{"formula": "Al3Ga2P4As", "sg": "R3m", "case": "(11-20) facet, 5.8 Å film", "xc": "vdW-DF-C09", "ionization potential (IP) [eV]": 5.38}
{"formula": "BiSbSeTe2", "sg": "C2/m", "case": "sheet, 1 layer", "xc": "LDA", "ionization potential (IP) [eV]": 5.37}
{"formula": "NaCl-type barium monotelluride", "case": "(110) facet, 4.9 Å film", "xc": "PBE", "ionization potential (IP) [eV]": 4.24, "experiment": "BaTe (cubic, Fm-3m): ionisation energy 4.8 eV (298 K, photoelectric threshold)"}
{"formula": "Mo2SeTe3", "sg": "P2_1/m", "case": "nanosheet, 1 layer", "xc": "PBEsol", "remark": "doubtful", "ionization potential (IP) [eV]": 5.16}
{"formula": "stishovite (silicon(IV) oxide)", "sg": "P4_2/mnm", "case": "(100) facet, 8.5 Å film", "xc": "RPBE", "ionization potential (IP) [eV]": 8.57, "experiment": "SiO2 (amorphous): ionisation energy 9.4 eV"}
{"formula": "Ge3SSeTe", "sg": "P3m1", "case": "(11-20) surface, 9.9 Å film", "xc": "r2SCAN", "ionization potential (IP) [eV]": 4.75}
{"formula": "GeTe (germanium(II) telluride)", "case": "film with its surfaces parallel to the (11-20) planes, about 13 Å thick, with Sn for the outermost Ge", "xc": "PBE", "ionization potential (IP) [eV]": 4.10}
{"formula": "hexagonal La2O3", "sg": "P-3m1", "case": "(0001) surface, 6.2 Å film", "xc": "revPBE", "ionization potential (IP) [eV]": 5.47}
{"formula": "AlGaIn2P4", "sg": "P3m1", "case": "(11-20) facet, 10.1 Å film", "xc": "HSE06@PBE", "ionization potential (IP) [eV]": 5.80}
{"formula": "HgCdSeTe", "sg": "R3m", "case": "(11-20) facet, 4.5 Å film", "xc": "HSEsol", "ionization potential (IP) [eV]": 5.86}
{"formula": "Bi3SbTe6", "case": "nanosheet", "xc": "optB88-vdW", "ionization potential (IP) [eV]": 5.47}
{"formula": "rock-salt NaCl", "sg": "Fm-3m", "case": "(110) surface, 4.0 Å film", "xc": "PBE+D3", "ionization potential (IP) [eV]": 6.56, "experiment": "NaCl (Fm-3m): ionisation energy 9 eV"}
{"formula": "GaB2N3", "sg": "Imm2", "case": "(100) facet, 5.4 Å film", "xc": "HSE06@PBE", "ionization potential (IP) [eV]": 6.73}
{"formula": "GeO (germanous oxide)", "case": "nanosheet", "xc": "LDA", "ionization potential (IP) [eV]": 5.92}
{"formula": "InN (indium mononitride)", "sg": "F-43m", "case": "(110) facet, 14.3 Å film", "xc": "rSCAN", "ionization potential (IP) [eV]": 5.45}
{"formula": "Ga3P2As", "sg": "P3m1", "case": "(11-20) facet, 3.9 Å film", "xc": "PBE", "ionization potential (IP) [eV]": 5.44}